[hybrid DFT (HSE06)] Co3 Hf1 Sc2 (space group P4/mmm): mean atomic volume = 16 Å³ per atom
[hybrid DFT (HSE06)] Ag2 Mg1 S3 Se1 Si1 (space group Cm): lowest q = 0 optical phonon frequency ν_opt (minus sign if imaginary) = 49.26 cm⁻¹
[SOGGA] ScAu5Si (space group P4/mmm): computed band gap = 0.0 eV
[DFT (PBEsol)] Ge1 Ir1 Pd1 Si1 (space group Pmn2₁): electronic density of states near the Fermi level (within about 0.2 eV) = 0.196 states/eV per atom, Hill-averaged shear modulus G_H = 84.43 GPa, modulus of elasticity (Hill average) = 220.6 GPa, Poisson's ratio from the Hill-averaged bulk and shear moduli = 0.306, longitudinal acoustic velocity (polycrystalline average) = 5.216 km s⁻¹, shear sound speed (polycrystalline) = 2.756 km s⁻¹
[hybrid DFT (HSE06)] Ga1 N2 Sc1 (space group Cm), -2% [010] uniaxial strain: computed band gap = 3.2 eV
[HSE06+BSE] CaSnO₃ (calcium metastannate) (space group Imma): BSE refractive index at 589 nm = 2.026
[hybrid DFT (HSE06)] Al1 Au1 Fe1 Ta1 (space group F-43m) (remark: not the ground state): electronic density of states near the Fermi level (within about 0.2 eV) = 0.356 states/eV per atom, DOS spin polarization near E_F = -39.66 %, max. atomic spin moment m_s = 2.650 μ_B
[DFT (PBEsol)] Ba2 Lu1 O6 P1 (space group Fm-3m) (remark: without LO-TO splitting): highest optical phonon frequency at Γ = 751 cm⁻¹
[B1WC] Cl2 Cu1 K1 (space group R-3m), ε_biax = +2% in the (0001) plane: computed band gap = 4.8 eV
[DFT (PBEsol)] C4 V3 (space group Immm), keeping the V₃B₄ lattice: electronic density of states near the Fermi level (within about 0.2 eV) = 0.508 states/eV per atom
[DD-r2SCANH] Ag2ZnSiO4 (space group I-42m): computed band gap = 3.0 eV
[N12] N2 Sc1 Y1 (space group Pmmn), (001) biaxial strain, ε_∥ = +1.5%, ε_⊥ = 0: ΔE vs. the undeformed cell = 7.581 meV/atom, average in-plane stress (tensile positive) = 6.492 GPa
[HISS] Nb1 Ti1 Zn1 (space group Imm2): computed band gap = 0.0 eV
[MACE-MPA-0+D3(BJ) (machine-learned potential)] Br4 Cs2 I2 Mg1 Zn1 (space group I4/mmm): formation energy from the elements = -1.6 eV per atom
[SG4] Ca2 Cd1 Mg1 O4 (space group Cmmm): bulk modulus B_0 = 126 GPa
[DFT (PBEsol)] Ti3 W5 (space group P-4m2): room-temperature resistivity = 87 μΩ cm
[r2SCAN+rVV10+SOC] Ca1 In2 La1 Ni4 (space group P-6m2): electronic density of states near the Fermi level (within about 0.2 eV) = 0.624 states/eV per atom
[DFT (r2SCAN)] Cd1 Hg1 S8 Zn6 (space group P3m1): hole effective mass m_h* harmonically averaged over directions = 0.544 m_e
[DFT (PBEsol)] B1 Ga1 N1 P1 (space group P3m1), under 2 GPa (remark: without LO-TO splitting): highest optical phonon frequency at Γ = 895 cm⁻¹
[DFT (PBEsol)] Ga1 In1 Se2 (space group R3m): formation energy from the elements = -0.4 eV per atom
[BEEF-vdW] Al1 In1 Te3 (space group Cmc2₁): Hill-averaged shear modulus G_H = 7.57 GPa, modulus of elasticity (Hill average) = 19.20 GPa, Poisson's ratio from the Hill-averaged bulk and shear moduli = 0.269
[DFT (PBEsol)] Ge1 Pb5 Sn2 (space group P3m1): formation energy from the elements = 0.3 eV per atom
[DFT (r2SCAN)] Cs2 Nb1 O6 Ta1 (space group Imm2): conduction-band effective mass = 1.54 m_e
[DFT (r2SCAN)] CdSiO₃ (cadmium metasilicate) (space group Ibam): total (electronic + ionic) dielectric constant = 7